Computed values

With r²SCAN, we obtain for Ge in Si(001) at −1% strain under Cl at Δμ = −0.005 eV a surface energy γ of 0.377 J/m², a distance from a phase boundary of 0.98 eV and an E$_{seg}$ of -0.0330 eV.
Calculations on Si in −3% strained Ge(001) in the presence of Sb (Δμ = −0.12 eV) with LDA yield a surface energy γ of 0.513 J/m², a surface-clearing potential of -0.640 eV, an average surface stress f of 0.00274 N/m, a distance from a phase boundary of 0.52 eV and an E$_{seg}$ of 0.0532 eV.